First-principles data

r2SCAN predicts that Hg3ZrSe2Cl6 [P21/c, #14] has a mean electron effective mass of 1.13 m_e.
r2SCAN+rVV10 predicts that ZrNHCl2 [Pnma, #62] has a net magnetic moment of 0.00 μB/atom.
r2SCAN predicts that RbCl5 [Fmm2, #42] has a computed band gap of 2.39 eV.
r2SCAN+rVV10, from the optical spectrum predicts that LuHg3 [P63/mmc, #194] has a plasma energy of the free electrons of 5.94 eV.
PBEsol gives SrCdBiH [R-3m, #166] a formation energy of -0.44 eV/atom.
r2SCAN+rVV10 predicts that NaGaCl4 [I-42m, #121] (remark: without LO-TO splitting) has a highest zone-center phonon frequency of 373 cm-1.
r2SCAN+rVV10 predicts that AgAu3O6 [Pc, #7] has a formation energy of -0.16 eV/atom.
r2SCAN+rVV10 gives BiTeCl [P63mc, #186] a volume of 33.0 Å³/atom.